Computed values

compound; symmetry; system; theory; remark; result
two-atom system of uncharged Li and F in free space; -; lowest state found, head-on (180° c.m. scattering), c.m. energies; scalar-relativistic LDA; not checked against measurements; "distance of closest approach r0 at E = 1000 eV 0.164 angstrom; distance of closest approach r0 at E = 3000 eV 0.0810 angstrom"
Si(111), with one H on each top Si atom; -; "surface Si atom (bonded to H and 3 Si, and to Mo of the adsorbate; level with the adsorbate-free surface's top heavy atom) beside reacted MoO2Cl2 (split into Cl2MoO (on H and Si) and O (on Si)), coverage 0.87 per nm²"; PBEsol ΔSCF on r2SCAN+rVV10 geometries; "its lab check passed, but had no case like this; other products may be lower"; "Si 2p3/2 XPS binding energy referred to the vacuum level of the surface before adsorption and calibrated to a single measured peak 104.19 eV; Si 2p3/2 chemical shift referenced to the substrate's own Si 2p3/2 line 0.07 eV"
α-quartz SiO2; P3221; C on Si's site next to Sn on Si's site, charge 0, C1 symmetry, local vibrational mode: the 2nd highest of 5, in a phonon gap; RPBE at r2SCAN's lattice; "its lab check passed, but had no case like this; the structure may be metastable in r2SCAN"; harmonic frequency 960 1/cm
m-hafnium(IV) oxide; -; nearest-neighbor Ca_Hf–C_O pair, charge -1, at a 3-fold site of O, C1 symmetry, local vibrational mode: the only one; DFT-r2SCAN; -; "fraction of the mode's kinetic energy localized on the defect's C atom 0.74; modal KE fraction (O neighbour, 1.48 Å from defect C) 0.20"
SiO2/Si3N4 interface model 2; -; mean line of the regular N atoms inside the amorphous Si3N4 in a stack; HSE06 ΔSCF; one small model of the interface; N 1s core level to amorphous Si3N4 VBM energy separation (calibrated to one measured peak) 396.01 eV
gas-phase ion-pair formation e⁻ + GeMe2(vinyl) → GeMe2⁺ + C2H3⁻ + e⁻; -; -; ωB97M-V//ωB97X-D3(BJ); not checked against measurements; 0 K thermochemical threshold energy 9.53 eV
a 5-atom Sb cluster on W(110); -; lowest form found, unreacted with the surface; DFT-PBEsol; the same calculation in r2SCAN+rVV10 missed its lab check; "binding energy per atom relative to isolated adatoms (positive = bound) -0.14 eV; average energy per atom needed to remove all atoms of the cluster from the surface to vacuum as free atoms 4.92 eV; ΔE of fission into supported clusters of size 3 and 2 -0.10 eV"
InGaZnO4; P2/m; Al on Zn's site next to N on O's site, Ga and Zn ordered in rows, charge 0, on the O site with 2 Ga at 1.89 to 1.90 Å and 2 Zn at 1.99 to 2.34 Å, atom: Al with 4 O at 1.82 to 1.93 Å and 1 N at 1.99 Å, part of the defect; r2SCAN ΔSCF; such values missed their lab check, which had only other elements; "Al 2p core-level binding energy shift relative to substitutional Al on the Ga site in charge state 0 -0.22 eV; Al 2p initial-state CLS vs. Al_Ga (q = 0) -0.14 eV; final-state contribution to the Al 2p core-level shift relative to Al on the Ga site in charge state 0 -0.08 eV"
antipolar orthorhombic (Pbca) ZrO2 with Sc on 12.5% of the cation sites and F on 6.25% of the anion sites; -; stress-free, one quasi-random Zr28Sc4O60F4 cell; r2SCAN+rVV10; not checked against measurements; E − E_Pca2_1 -11.2 meV per formula unit
NH3 adsorbed on the (111) facet of NiSi2 with Si as the terminating layer; -; -; RPBE//rev-vdW-DF2; the same calculation in rev-vdW-DF2 missed its lab check; energy of adsorption (negative = exothermic) -0.38 eV
acid dissociation C6H5O2⁻ ⇌ C6H4O2²⁻ + H⁺ in aqueous solution; -; ligand, in any protonation state: catecholate; ωB97M-V/SMD//B3LYP-D4 with 12 explicit outer waters; the method's mean absolute error on like measurements is 1.1 log units; "−log₁₀ Ka (T = 25 °C) 13.3; ΔrG° at 25 °C 75.7 kJ mol⁻¹"
tetragonal NbAs (niobium monoarsenide); I41md; unsupported (001) film with a thickness of 1.18 nm, made, 8 atomic planes, top and bottom surfaces differ, upper one terminated by Nb; DFT-r2SCAN; magnetic here, unlike the bulk, perhaps spuriously; electronic density of states at the Fermi energy, N(EF) 0.293 states/(eV atom)
fluorinated β-Ga2O3(010) with 11.6 F/nm²; -; "ligand transfer F* + AlCl(CH3)2 → Cl* + AlF(CH3)2, which hands Cl to a top Ga atom (originally bonded to 3 F and 2 O; already with 2 Cl in place of as many F), 1.37 nm^2 surface supercell"; RPBE//r2SCAN+rVV10; "not checked against measurements; the surface is metastable, as it has a lower form"; adsorption energy of the unreacted molecule (negative = exothermic) -0.85 eV
bare tetragonal W2N(001), of the β-Mo2N type; -; "surface W atom (bonded to 3 N; 0.3 Å below the surface's top heavy atom; one of 8 alike)"; r2SCAN on r2SCAN+rVV10 geometries; the surface is metastable, as it has a lower form; "ground-state Bader charge of W 0.98 e; atoms-in-molecules (AIM) charge on W with the core vacancy present and its charge counted 0.53 e"
NH2/NH3-terminated GaN(0001) (3:1 ratio, all surface Ga atoms capped); -; "band of the torsion of NH2 bonded to Ga (mixed with the Ga-N stretch of NH2 bonded to Ga; the 2nd highest in wavenumber of 4 such; 2 modes per cell), supercell cross-section 1.0 nm²"; rev-vdW-DF2; "not checked against measurements; the slab has an unscreened polarization field"; surface-normal component of the infrared intensity per cell 0.1 km/mol
cubic Al3Li; Pm-3m; Al_i, Al-Al dumbbell on the Al site, approximately along ⟨001⟩; PBEsol + dilute-defect thermodynamics with r2SCAN vibrations; not checked against measurements; "log10 of the equilibrium defect site fraction (per lattice site) at 400 °C, on-stoichiometry -17.2; base-10 logarithm of the equilibrium number of defects per lattice site at 400 °C in off-stoichiometric material with 0.2 at.% excess aluminum -17.2; base-10 logarithm of the equilibrium number of defects per lattice site at 400 °C in off-stoichiometric material with 0.2 at.% excess lithium -17.3"
the aqueous equilibrium [Co(H2O)6]²⁺ + C3H3NS ⇌ [Co(C3H3NS)(H2O)5]²⁺ + H2O; -; ligand, in any protonation state: thiazole; LC-ωPBE-D3(BJ)/SMD//B3LYP-D4 with no outer waters; "the same calculation in ωB97M-V/SMD missed its lab check; the method's mean absolute error on like measurements is 8.8 log units"; decadic logarithm of the complexation constant at 25 °C 2.5
elementary step CH4* + * → CH3* + H* on Co(0001); -; -; RPBE//rev-vdW-DF2; -; "forward activation barrier from the adsorbed reactant 1.27 eV; energy of the activated complex relative to the reactant in the gas phase 1.33 eV"
near-interfacial V_O defect with one N atom added, a-Al2O3 on a-InGaZnO4; -; 1.5 Å from interface 1 on the amorphous InGaZnO4 side; DFT-r2SCAN; "one site in one model; the carrier is trapped on other atoms nearby; not checked against measurements"; "Eb(N) at constant q = +1 (vs. free N atom, Eb > 0 means bound) 3.46 eV; Eb(N) at constant q = 0 (vs. free N atom, Eb > 0 means bound) 3.87 eV"
EtNH2 adsorbed on Si0.5Ge0.5(100)-(2×1), with one H on each dimer atom; -; molecular adsorption, coverage 0.82 nm⁻²; rev-vdW-DF2//r2SCAN+rVV10; "not checked against measurements; one random arrangement of the alloy"; adsorption energy, defined as E(adsorbate/surface) − E(surface) − E(free adsorbate) -0.30 eV
Ge; Fd-3m; interstitial Ag at the coherent twin boundary on (111), charge +1; r2SCAN (VASP); not checked against measurements; defect–fault interaction energy at the energetically preferred fault site, negative if attractive -0.235 eV
4H-carborundum; -; nearest-neighbor O_i–B_C pair, 4H polytype, charge +2, spin 1/2, on the quasi-cubic site of C, about Cs symmetry, nucleus: Si with 3 C at 1.84 to 1.86 Å and 1 B at 1.96 Å, 1.96 Å from the atom with the most spin, mean of 2 alike; DFT-HSE06; -; "integrated spin magnetization in the atom's Voronoi volume 0.092 electrons; s-projected spin magnetization within the atom's PAW sphere 0.003 electrons; atomic p spin population ρp (PAW sphere) 0.057 electrons; d contribution to the site's PAW-sphere spin magnetisation 0.015 electrons"
aqueous wet-etch step in which water breaks the Si-Cl bond of the post-halogen-etch silicon model cluster Si(SiH3)3-Cl; -; associative pathway in pure water, 3 extra explicit H2O; PBE0-D3(BJ)/SMD//B3LYP-D4; this method missed its lab check; "ΔGRC relative to isolated reactants (T = 25 °C) 23.7 kJ mol⁻¹; Gibbs free energy of the intermediate (adduct) relative to the separated reactants at 25 °C 25.1 kJ mol⁻¹; Gibbs free energy ΔG at 25 °C of the second transition state, in which the Si–Cl bond breaks and H is transferred, referenced to infinitely separated reactants 27.9 kJ mol⁻¹; free energy of the product complex with respect to the isolated reactants at 25 °C 4.4 kJ mol⁻¹"
anatase-phase TiO2/HfO2 superlattice with (001) interfaces; -; 3 cation planes alternating with 1, C2 cell under zero external stress; r2SCAN+rVV10; "not checked against measurements; its symmetry isn't settled"; "O-projected weight of the valence band edge 0.97; Ti contribution to the conduction band minimum 0.97"
gas-phase dissociative ionization e⁻ + IrCp(chd) → Ir(chd)⁺ + Cp + 2 e⁻; -; chd: 1,3-cyclohexadiene; ωB97M-V//ωB97X-D3(BJ); not checked against measurements; 0 K thermochemical threshold energy 11.54 eV
the aqueous cleavage of the Ge-Si bond of Ge(OSiH3)3-SiH3 (a cluster model of SiGe under its native oxide) by HF2⁻; -; 3 further explicit waters, etchant at 1 mol/L, associative path; LC-ωPBE-D3(BJ)/SMD//B3LYP-D4; "this method missed its lab check; the change with temperature is unreliable; B3LYP-D4 and ωB97M-V disagree, so the saddle may be misplaced; ωB97M-V's barriers for Ge and SiGe are far above those from measured etch rates"; decadic logarithm of the Eyring–Polanyi rate per bond in s⁻¹ at 80 °C with etchant at 1 mol dm⁻³ -16.3
the gas-phase dissociation Sn(OH)(dmamp)⁻ (rearranged) → Sn(OH) + dmamp⁻; -; dmamp: 1-dimethylamino-2-methyl-2-propoxo; ωB97M-V//ωB97X-D3(BJ); not checked against measurements; E_diss at 0 K 2.29 eV
a-In–Ga–Zn–O with cation ratio In:Ga:Zn = 5:1:3; -; "O atom (neighbours Zn at 2.00 Å (which has 4 O), In at 2.17 Å (6 O), In at 2.17 Å (5 O), In at 2.20 Å (5 O); 2.75 Å from the defect) at an O vacancy (charge +2; the missing O was bonded to 3 In and 1 Zn; nearest metals In at 2.3 Å, In at 2.3 Å, Zn at 2.6 Å, In at 2.6 Å and In at 3.7 Å)"; r2SCAN ΔSCF; "not checked against measurements; a learned potential made the glass; without the cell's charged background, about 0.2 eV higher per unit of positive charge"; O 1s core-level shift (CLS) from the mean O binding energy in the pristine film 0.09 eV
gas-phase reaction CrO2H2 → CrO2H + H; -; -; a collision-limit estimate on ωB97M(2)//PBE0-D3(BJ); not checked against measurements; "log10 of the upper limit to the high-pressure-limit rate constant (s⁻¹) at 200 °C -11.0; log10 of the upper limit to the high-pressure-limit rate constant (s⁻¹) at 300 °C -6.1; log10 of the upper limit to the high-pressure-limit rate constant (s⁻¹) at 400 °C -2.6"
amorphous In-Zn oxide (In:Zn = 1:3); -; "O atom (bonded to 1 In and 3 Zn; 2.92 Å from the defect) at an O vacancy holding two H (charge 0; as two H on metals; the missing O was bonded to 3 In and 1 Zn; nearest metals In at 2.1 Å, Zn at 2.1 Å, In at 2.2 Å, In at 2.6 Å and Zn at 2.9 Å)"; DFT-r2SCAN; "not checked against measurements; a learned potential made the glass; with the core hole its sign may differ"; "initial-state ΔBE(O 1s) vs. the O mean in the defect-free film -0.45 eV; initial-state contribution to the O 1s binding energy shift, referenced to the same atom with no defect present -0.10 eV"
In(C2H5)(CH3)2···Al(C2H5)2(CH3) product complex formed by gas-phase ligand exchange between In(CH3)3 and Al(C2H5)3; -; singlet state; ωB97M-V//ωB97X-D3(BJ); not checked against measurements; enthalpy minus the summed enthalpies of the isolated reactants, all at 298 K -66.5 kJ mol⁻¹
unsupported (011) nanosheet comprising 6 cationic layers of m-ZrO2 (P21/c); -; no adsorbates; one-shot HSE06 on r2SCAN+rVV10 orbitals and geometries; "this method missed its lab check; the k-mesh can miss a band edge"; bulk-referenced ionization potential (average of the two surfaces) 7.00 eV